Calculated properties

Si3Ge (P-4m2) with a substitutional Pb concentration of 3.8×10²⁰/cm³ (3.12% of Ge lattice sites) (periodically doped ordered alloy, neutral impurities, r2SCAN cell parameters from before doping, excluding SOC) was studied in HSE06 on r2SCAN geometries (remark: not checked against measurements), where its undoped-host energy of the Γ–Z conduction valley 0.33 of the way from Γ toward Z, measured from the CBM equals 0.180 eV and its variation with doping of Ec − E_CBM for the valley at 0.33 of the way from Γ to Z equals 0.023 eV.